Calculated properties

According to r²SCAN, a substitutional Ga impurity at the In site next to a substitutional N impurity at the O site in bixbyite indium sesquioxide (space group Ia3̄, #206) (q = +1, 6-fold coordinated In site, host In–O bond lengths 2.13–2.23 Å) (remark: such values missed their lab check, which had only other elements) has an In 3d initial-state CLS (binding-energy scale, perfect-crystal reference) of one atom at a distance of 3.0 Å from the defect centre of 0.34 eV, an In 3d binding energy shift from the defect-free crystal in the initial-state approximation, for one atom 3.1 Å from the defect centre (lower value of 2 site types at this distance) of 0.24 eV, an initial-state In 3d core-level binding energy shift relative to the pristine crystal for an atom 3.1 Å from the defect center (higher value of 2 inequivalent site types at that distance) of 0.66 eV, an initial-state In 3d core-level binding energy shift relative to the pristine crystal, averaged over 2 atoms at 3.7 Å from the defect center (lower value of 2 inequivalent site types at that distance) of 0.35 eV, an initial-state In 3d core-level binding energy shift relative to the pristine crystal for an atom 3.7 Å from the defect center (higher value of 2 inequivalent site types at that distance) of 0.66 eV and an In 3d initial-state CLS (binding-energy scale, perfect-crystal reference) of one atom at a distance of 4.0 Å from the defect centre of 0.36 eV.
According to r²SCAN, Ag on Ga's site in CuAu-I ordered InGaAs2 (space group P-4m2) (In and Ga in alternate (001) planes (the real alloy is mostly random), charge 0) (remark: such values missed their lab check, which had only other elements; the ground state's spin is unsure; one k-point can split like atoms by about 0.3 eV) has an initial-state In 3d core-level binding energy shift relative to the pristine crystal, averaged over 2 atoms at 4.1 Å from the defect center (lower value of 2 inequivalent site types at that distance) of -0.08 eV, an average initial-state In 3d core-level shift (CLS, binding-energy scale) from pristine bulk for 4 atoms in the shell 4.1 Å from the defect center, higher in value of the shell's 2 environments of -0.01 eV, an initial-state In 3d core-level binding-energy shift relative to the perfect crystal, averaged over 2 atoms 4.2 Å from the defect center of -0.09 eV, a Ga 2p initial-state CLS (binding-energy scale, perfect-crystal reference) of one atom at a distance of 4.2 Å from the defect centre of -0.19 eV and an initial-state Ga 2p core-level binding-energy shift relative to the perfect crystal, averaged over 3 atoms 4.3 Å from the defect center of -0.24 eV.